| Formula | Space group | System | Functional | Remark | Highest zone-center phonon frequency [cm⁻¹] |
|---|---|---|---|---|---|
| CaB<sub>2</sub>SiO<sub>6</sub> | R-3 | (11-20) plane strained biaxially by +2%, remaining dimensions unchanged | GGA-PBEsol | without LO-TO splitting | 1226 |
| TaPd<sub>3</sub> | Pmmn | - | GGA-PBEsol | without LO-TO splitting | 229 |
| BeZn<sub>3</sub>Te<sub>3</sub>S | Cm | - | r²SCAN | without LO-TO splitting | 483 |
| Zn<sub>2</sub>Al<sub>2</sub>Se<sub>3</sub>Te<sub>2</sub> | P-3m1 | - | r²SCAN+D3(BJ) | without LO-TO splitting | 468 |